{"formula": "chalcopyrite CuGaSe2", "sg": "I-42d", "xc": "BLYP", "lattice constant a [Å]": 5.797, "lattice constant c [Å]": 11.508, "lab value": "a = 5.6 Å (chalcopyrite, X-ray diffraction)"}